DFT results

SiGe:Mn (F-43m, [Mn] = 1.5×10²¹ cm⁻³, 6.25% of the Si sublattice), ordered alloy, periodic dopants in charge state q = 0, undoped lattice parameters from r2SCAN, w/o SOC by HSE06 on r2SCAN geometries (remark: not checked against measurements; unreliable, as the coarse k-mesh may polarize the carriers falsely; its carriers are neither clearly free nor bound) -> conduction band edge spin splitting (minority minus majority) -0.134 eV
Si3Ge (P-4m2) with Mg on 6.25% of the Ge sites (7.5×10²⁰ cm⁻³), ordered alloy, periodic array of neutral dopants, at the undoped r2SCAN lattice, no spin-orbit coupling by HSE06 on r2SCAN geometries (remark: not checked against measurements; unreliable, as the coarse k-mesh may polarize the carriers falsely; its carriers are neither clearly free nor bound) -> conduction band edge spin splitting (minority minus majority) 0.012 eV